| crystal | space group | theory | result |
|---|---|---|---|
| Ga2MnSrGe | P4/mmm, #123 | r2SCAN | absorption of a small sphere in water (400 to 700 nm) 13 μm²/μm³; absorption of a small sphere in water (700 to 1350 nm) 4.8 μm²/μm³ |
| LaGa4Al | Cmcm | r2SCAN | permittivity at 633 nm (ε1) -20; permittivity at 633 nm (ε2) 25 |
| PtCu2Au | Cmmm | r2SCAN | unscreened plasma energy of free electrons 6.41 eV; least unscreened plasma energy over polarisations 6.28 eV; plasmonic quality −ε1/ε2 at 633 nm 0.49; sunlight absorbed by an opaque piece 33 %; daylight through a 10 nm film 24 %; width of hyperbolic range 0.00 eV |
| In4Rh2YCa | Amm2, #38 | r2SCAN | states at the Fermi level per eV per atom of its element (Ca 3d) 0.27; states at the Fermi level per eV per atom of its element (Y 4d) 0.61; states at the Fermi level per eV per atom of its element (Rh 4d) 0.42; states at the Fermi level per eV per atom of its element (In 5s) 0.053; states at the Fermi level per eV per atom of its element (In 5p) 0.41 |
| Al3Au3Sr | Pmmn, #59 | r2SCAN | states at the Fermi level per eV per atom of its element (Sr 4d) 0.33; states at the Fermi level per eV per atom of its element (Au 5d) 0.067; states at the Fermi level per eV per atom of its element (Al 3p) 0.31 |
| C16H14K2N6O5 | C2, #5 | r2SCAN+rVV10 | electron mass within layers 3.4 m_e; electron density of states mass 3.6 m_e; effective density of conduction states at 300 K 1.7e+20 per cm³; distance to the next conduction band 0.20 eV; hole mass 13 m_e; hole mass within layers 8.7 m_e |
| Ni2Cs3Cl8 | C2, #5 | r2SCAN+U+rVV10 | mean Bader charge (Cs) 0.88 e; mean Bader charge (Ni) 1.19 e; mean Bader charge (Cl) -0.63 e |
| CoRh2GeO6 | R3 | HSE06 | sizes of the largest moments within atomic spheres (Co) 2.58 μB |
| CrGeVO6 | P42nm | r2SCAN+U | quadrupole coupling size (Ge) 24.5 MHz; highest NQR line (Ge) 4.03 MHz; field gradient Vzz (V) 1.48 ×10²¹ V/m²; field gradient's asymmetry (V) 0.86; quadrupole coupling size (V) 1.86 MHz; highest NQR line (V) 0.366 MHz |
| CuTb2Ge4O12 | P-1, #2 | r2SCAN | bulk over shear modulus 2.36; longitudinal sound speed 5.31 km/s; transverse sound speed 2.76 km/s; mean sound speed 3.09 km/s; Debye temperature 389 K; minimum lattice thermal conductivity 1.1 W/(m K) |
| PtPbBr6 | C2/c, #15 | r2SCAN+rVV10 | nearest neighbours (Pt–Br) 2.47 Å; nearest neighbours (Pb–Br) 2.99 Å |
| C9H6OS | Pc, #7 | r2SCAN+rVV10 | hole mass (at 3° from the normal to the bc plane) 2.7 m_e; hole mass (at 3° from c) 8.0 m_e; hole mass (along b) 8.4 m_e |
| C8H5F3N2 | P32, #145 | r2SCAN+rVV10 | elastic constant (C11) 20.6 GPa; elastic constant (C12) 6.8 GPa; elastic constant (C13) 8.6 GPa; elastic constant (C33) 14.3 GPa; elastic constant (C44) 4.4 GPa; elastic constant (C14) -3.1 GPa |
| Al4GeO8 | C2/m, #12 | r2SCAN | elastic constant (C46) -6.3 GPa |
| HgAc2O2 | I4/mmm, #139 | r2SCAN+rVV10 | states at the Fermi level per eV per atom of its element (Hg 5d) 0.008; states at the Fermi level per eV per atom of its element (Ac 6d) 0.58; states at the Fermi level per eV per atom of its element (Ac 5f) 0.14; states at the Fermi level per eV per atom of its element (O 2p) 0.089 |
| RbHgPd2F8 | P-1 | r2SCAN | other spins edge below the valence band top 0.50 eV; other spins edge above the conduction band bottom 1.44 eV |
| AgCuMgSc | F-43m, #216 | r2SCAN | reflectance (450 nm) 40 %; reflectance (550 nm) 49 %; reflectance (633 nm) 55 %; reflectance (650 nm) 59 % |
| In6SbO12 | R-3 | r2SCAN | magnetisation 0.050 T; spin polarisation at Fermi level -96 % |
| K2U3O20I4 | P-1, #2 | r2SCAN | distance to the next valence band 0.28 eV |
| AlMoSi | P3212, #153 | r2SCAN | wavelength (dip in reflectance) 510 nm; reflectance (dip in reflectance) 41 % |
| NbEuF6 | R-3m, #166 | r2SCAN | electrons per atom (filled shells, Eu 5d) 0.6; band centre from the valence band top (filled shells, Eu 5d) -7.49 eV; electrons per atom (filled shells, Eu 4f) 6.8; band centre from the valence band top (filled shells, Eu 4f) -0.14 eV; electrons per atom (filled shells, Nb 4d) 2.6; band centre from the valence band top (filled shells, Nb 4d) -5.62 eV |
| GaVAsO | P4/nmm, #129 | r2SCAN | formation energy -1.0 eV per atom |
| CaPdGaGe2 | I-4m2 | r2SCAN | field gradient Vzz (Ca) 0.24 ×10²¹ V/m²; field gradient's asymmetry (Ca) 0.00; quadrupole coupling size (Ca) 0.232 MHz; highest NQR line (Ca) 0.050 MHz; field gradient Vzz (Pd) -3.30 ×10²¹ V/m²; field gradient's asymmetry (Pd) 0.00 |
| Mg4In4Ga | I4/mmm | r2SCAN | resistivity times mean free path along worst axis 11.3 ×10⁻¹⁶ Ω m² |
| CaAgSn2Se4 | P2/m | r2SCAN+rVV10 | resistivity times mean free path along worst axis 45.9 ×10⁻¹⁶ Ω m² |
| HgSrGeS4 | Ama2, #40 | r2SCAN+rVV10 | quadrupole coupling size (Ge) 16.7 MHz; highest NQR line (Ge) 2.65 MHz |
| CsCrI3 | Pbcn | r2SCAN+U+rVV10 | bulk modulus 15 GPa |
| PtFeV2 | P4/mmm, #123 | r2SCAN | mean Bader charge (V) 0.95 e; mean Bader charge (Fe) -0.12 e; mean Bader charge (Pt) -1.77 e |
| PaCuRbTe3 | Cmcm, #63 | r2SCAN+rVV10 | mean electron effective mass 6.60 electron masses |
| Li5NaAt6 | C2/m, #12 | r2SCAN+rVV10 | volume 30 Å³ per atom |
| ZnRhNiLa | R3m, #160 | r2SCAN | reflectance (450 nm) 55 %; reflectance (550 nm) 56 %; reflectance (633 nm) 56 %; reflectance (650 nm) 57 % |
| Ba6P2Br3Cl | C2/m | r2SCAN+rVV10 | reflectance (450 nm) 16 %; reflectance (550 nm) 16 %; reflectance (633 nm) 11 %; reflectance (650 nm) 9 % |